Calculated properties

## clean monoclinic HfO2(-111), ordered monolayer of the carboxylic acid C19H38O2 (R-COOH → RCOO* + H*, R = octadecyl, H* on a surface anion), molecular coverage 2.29 nm⁻², 1 per periodic cell
rev-vdW-DF2 results
remark: this kind of calculation missed its lab check; such changes were mostly too negative
work function change upon coating (vacuum level shift, no band bending): -1.43 eV

## adsorbate-free TiN(100), ordered monolayer of the carboxylic acid C13H10O2 (R-COOH → RCOO* + ½ H2, R = biphenyl-4-yl), molecular coverage 4.48 nm⁻², 2 per periodic cell
r2SCAN+rVV10 on rev-vdW-DF2 geometries results
remark: this kind of calculation missed its lab check; such changes were mostly too negative
work function change upon coating: -0.09 eV